{"formula": "Ni6Cu4Sn3Bi", "sg": "Cm", "xc": "vdW-DF2", "density of states within about 0.4 eV of the Fermi energy [states/eV per atom]": 0.527}